Computed values

r²SCAN+rVV10 gives a B-for-Bi substitution (B_{Bi}) in paraguanajuatite (Bi2Se3) a boron Bader net charge at a total defect charge of 0 of 0.91 e.